First-principles data

Within HSE06 on r²SCAN geometries, β-Ga2O3 (C2/m) with Mo on 4.17% of the Ga sites (1.6×10²¹ cm⁻³) (periodic array of neutral dopants, site beside 6 O, at the undoped r2SCAN lattice, no spin-orbit coupling) (remark: not checked against measurements) is found to have a calculated energy gap of the pure host crystal of 4.149 eV.

Within TASK on r²SCAN geometries, 1.0×10²¹ cm⁻³ Sb-doped SiC (polytype 4H, P63mc, C-site dopant fraction 2.08%) (uncharged dopants in a regular array, each on a hexagonal site next to 4 silicon atoms, r2SCAN lattice as before doping, 3m symmetry at the dopant, SOC ignored) (remark: not checked against measurements) is found to have a calculated energy gap of the pure host crystal of 2.954 eV.

SiC (polytype 4H, P63mc) with 7.6×10²⁰ cm⁻³ of N impurities at 1.56% occupancy of the C sublattice (ordered neutral k-site dopants, 4 Si neighbors, undoped-host lattice (r2SCAN), site sym. 3m, w/o SOC) was studied in HSE06 on r²SCAN geometries (remark: not checked against measurements), where its calculated energy gap of the pure host crystal equals 3.136 eV.

ZnO (P63mc) with Mo on 2.78% of the Zn sites (1.2×10²¹ cm⁻³) (periodic array of neutral dopants, at the undoped r2SCAN lattice, site symmetry 3m, no spin-orbit coupling) was studied in LAK on r²SCAN geometries (remark: not checked against measurements), where its calculated energy gap of the pure host crystal equals 1.465 eV.

Within HSE06 on r²SCAN geometries, Ge:Si (Fd-3m, [Si] = 8.1×10²⁰ cm⁻³, 1.85% of Ge sites) (neutral dopants on a regular lattice, r2SCAN cell of the dopant-free crystal, SOC off, L valley used for the CBM) (remark: not checked against measurements; the band edge that is followed isn't the host's outermost in this method) is found to have a calculated energy gap of the pure host crystal of 0.752 eV.

InGaZnO$_{4}$ (space group R3m) with 4% Al substitution on the In sublattice (4.9×10²⁰ cm⁻³) (Ga/Zn layer-ordered crystal, periodic neutral dopants, pristine r2SCAN cell, no SOC) was studied in LAK on r²SCAN geometries (remark: not checked against measurements), where its calculated energy gap of the pure host crystal equals 1.980 eV and its calculated doped-supercell band gap (filled to empty bands, sampled k-points) equals 1.980 eV.

Ge (Fd-3m) with Ga on 1.56% of the Ge sites (6.8×10²⁰ cm⁻³) (periodic array of neutral dopants, at the undoped r2SCAN lattice, no spin-orbit coupling, conduction band edge taken at L) was studied in LAK on r²SCAN geometries (remark: not checked against measurements), where its calculated energy gap of the pure host crystal equals 0.754 eV.

Within HSE06 on r²SCAN geometries, InGaZnO$_{4}$ (space group R3m) doped with 3.1×10²¹ cm⁻³ Ta on 25% of the Ga sites (Ga/Zn layer-ordered crystal, periodic neutral dopants, pristine r2SCAN cell, no SOC) (remark: not checked against measurements) is found to have a calculated energy gap of the pure host crystal of 2.996 eV.